{"formula": "bare TiN(100) slab", "case": "reaction Mo(MeCp)(CO)2(NO) → O* + C8H7MoNO2* (Mo(MeCp)(CO)2(NO) = dicarbonyl(methylcyclopentadienyl)(nitrosyl)molybdenum) at a full inhibitor layer of bis(dimethylamino)dimethylsilane (bound by SiMe2(NMe2)2 → SiC4H12N* + C2H6N*; 1.1 per nm²), less one molecule per cell,, 1.78 nm² cell", "xc": "r2SCAN+rVV10", "remark": "an unconfirmed saddle; its electronic state is in doubt", "reacting N···O separation at the transition state [Å]": 1.71, "reacting N···Ti separation at the transition state [Å]": 1.93, "reacting O···Ti separation at the transition state [Å]": 1.77}